Calculated properties

r²SCAN+rVV10 run on YNbF6 (P-1) finished: theoretical direct band gap = 1.26 eV
HSE06 run on Ca6AuO8 (I4/mmm) finished: theoretical direct band gap = 1.99 eV